First-principles data

| compound | space group | method | result |
|---|---|---|---|
| Sn₅Ru₃Sm₂ | I4̄3m | r2SCAN meta-GGA | site-projected moment m(Ru), neglecting 4f moments 0.09 μB |
| UTb₂Cs₃S₆ | C2/m | r²SCAN+rVV10 | site-projected moment m(U), neglecting 4f moments 2.59 μB |
| UPmRb₂Te₄ | P2/m | r²SCAN+rVV10 | site-projected moment m(U), neglecting 4f moments 2.82 μB |
| OsHo₂Ba₃O₉ | P3̄m1 | r2SCAN meta-GGA | site-projected moment m(Os), neglecting 4f moments 0.90 μB |